With r2SCAN+rVV10, we obtain for Sr2TiO4(001) on Cu2ZnGeSe4(001) a work of interfacial separation of 0.863 J/m2, a d_min (film–substrate) of 1.91 Å and an interface dipole potential of -1.94 eV.
Calculations on PdCoO2(01-15) deposited on BaTe(100) with r2SCAN+rVV10 with HSE06 band edges (remark: this method failed a lab check: a barrier's change between two metals on one substrate) yield an n-type SBH of 0.882 eV and a p-type SBH of 1.16 eV.
Experiment gives MoN (hexagonal) a density of 9.2 g/cm³ (298 K). With r²SCAN, we obtain for δ-MoN (No. 186) a volumetric mass density of 9.09 g cm⁻³, a cohesive energy Ec of 5.72 eV per atom and a D(EF) of 0.34 per eV per atom.
Calculations on Zn20O19 (No. 6) with r²SCAN yield an enthalpy of formation of -1.6 eV per atom.
With r2SCAN+rVV10, we obtain for P21/c TaON(100) on Pca21 ZrO2(100), fit 2 a work of interfacial separation of 2.98 J/m2, a d_min (film–substrate) of 1.97 Å and an interface dipole potential of 0.305 eV.
Calculations on P42/mnm RuO2(100) on Pm-3n Nb3Sn(110) with r2SCAN+rVV10 yield a work of interfacial separation of 6.55 J/m2, a d_min (film–substrate) of 1.97 Å and a V_CPD of 2.08 eV.
Calculations on TaC(100) on ZrN(100) with r2SCAN+rVV10 yield a work of interfacial separation of 3.86 J/m2, a d_min (film–substrate) of 2.23 Å and a V_CPD of 1.53 eV.
With r2SCAN+rVV10, we obtain for cinnabar-type HgTe a net magnetic moment μ of 0.0 μ_B/atom.